Calculated properties

| crystal | case | theory | remark | result |
|---|---|---|---|---|
| clean ruthenium (0001) surface | reaction [C2F3O2]* + Ru(tmm)(CO)3 → [C2F3O2]Ru(tmm)(CO)2* + CO (Ru(tmm)(CO)3 = tricarbonyl(trimethylenemethane)ruthenium) at a full inhibitor layer of CF3COOH (bound by CF3COOH → C2O2F3* + ½ H2; 6.3 per nm²), less one molecule per cell,, 1.57 nm² supercell | r2SCAN+rVV10 | not checked against measurements; the separated products may be too high | overall reaction energy, separated reactants to separated products 2.28 eV |
| Al(C2H5)2* + IrF6* → Al(C2H5)2F* + IrF5* step on the (110) surface of IrAl with mixed Al/Ir termination | - | optB88-vdW//rev-vdW-DF2 | this method puts whole depositions too far uphill; the surface itself rearranges | surface reaction energy ΔE, each adsorbate in its own cell -3.01 eV |
| 4H-SiC | O_C, 4H, hexagonal carbon site, +2 charge state, defect density 1e20 cm⁻³, electron-phonon scattering neglected | r2SCAN + T-matrix and Boltzmann transport | this method missed its lab check on dopants that give free carriers | average phonon-defect scattering rate at 2 THz due to the mass difference only 0.0014 ns⁻¹; average phonon-defect scattering rate at 3 THz due to the mass difference only 0.0073 ns⁻¹; average phonon-defect scattering rate at 4 THz due to the mass difference only 0.024 ns⁻¹; average phonon-defect scattering rate at 6 THz due to the mass difference only 0.13 ns⁻¹; average phonon-defect scattering rate at 8 THz due to the mass difference only 0.69 ns⁻¹; average phonon-defect scattering rate at 12 THz due to the mass difference only 0.82 ns⁻¹ |
| perovskite-phase BaTiO3 with 2 gallium substituted for titanium and 1 oxygen vacancy for every 8 formula units | lowest-energy configuration found, zero stress, space group P4mm, pseudocubic axes with a ≤ b ≤ c | DFT (LDA) | the same calculation in r2SCAN+rVV10 missed its lab check; the cell is polar, so this may be a frozen ferroelectric's response | soft-mode frequency along the a axis 99 1/cm; frequency of the soft mode polarized along b 99 1/cm; c-axis soft-mode frequency 162 1/cm; soft-mode share of the a-axis lattice permittivity 0.75; soft-mode fraction of the ionic dielectric constant along b 0.75; soft-mode share of the c-axis lattice permittivity 0.17 |